Simulation summary

Calculations on Ta3Ge5As (space group C2) with PBEsol yield a near-Fermi-level density of states (DOS, window half-width ≈ 0.4 eV) of 0.343 states/eV per atom, a Voigt–Reuss–Hill shear modulus of 111.9 GPa, a VRH Young's modulus of 273.0 GPa, a highest zone-center phonon frequency of the computed cell of 255.0 cm⁻¹, an E_mix (ref. TaGe2 and TaAs2, both P6222) of -5.001 meV/atom and a Voigt-Reuss-Hill Poisson ratio ν_VRH of 0.220.
With PBEsol, we obtain for Sn2Si3Se6 (space group C2) a near-Fermi-level density of states (DOS, window half-width ≈ 0.4 eV) of 0.310 states/eV per atom.